With OFR2, we obtain for tetragonal Sc$_{2}$Pt$_{8}$Bi (P4/mmm) a D(E) averaged from about 0.4 eV below to about 0.4 eV above E$_{F}$ of 0.442 states/eV per atom.
With rVV10, we obtain for triclinic C$_{8}$H$_{9}$N$_{3}$O$_{2}$Se$_{2}$ (P-1) (on the lattice of C8H9N3O2S2) a K$_{0}$ of 24 GPa.